r²SCAN predicts that monoclinic NbSr2N3 (#15) has a formation energy of -1.29 eV atom⁻¹.

r²SCAN gives a (100)-oriented orthorhombic In2ZnAs2Se surface (#44) an adsorption energy of the undissociated NH3 molecule with the r²SCAN meta-GGA of -1.09 eV.